Calculated properties

Nb3Mo2Ru [Cmmm]
functional: r²SCAN
lattice constant a: 4.525 Å
lattice constant b: 13.58 Å
lattice constant c: 6.398 Å
density: 9.659 g/cm³
mean distance to the nearest neighbour: 2.762 Å
shortest distance between two atoms: 2.756 Å

ZnIn$_2$GeN$_4$ [#121], (1 0 0) surface plane, film thickness 7.1 Å
functional: GGA-PBEsol
work function: 5.78 eV

SiTe [R-3m], sheet, 1 layer
functional: r²SCAN+rVV10
work function: 3.84 eV

CdSbP [C2]
functional: PET-OMAD-S (machine-learned potential)
volume: 25.8 Å³/atom